formula & case & functional & remark & Ti Bader charge (ground state) [e] & Bader charge of Ti with the core hole (hole charge included) [e] \\
\hline
bare C54-TiSi2(001) & surface Ti atom (bonded to 8 Si, and to N of the adsorbate; 0.1 Å above the adsorbate-free surface's top heavy atom) beside intact adsorbed SiMe2(NMe2)2, coverage 0.64 per nm² & r2SCAN on r2SCAN+rVV10 geometries & the thin slab distorts; the surface is metastable, as it has a lower form & 1.32 & 0.92 \\